{"compound": "FrKBr2", "space_group": "R-3m", "method": "GGA-PBEsol", "V/N [Å³ per atom]": 41.8}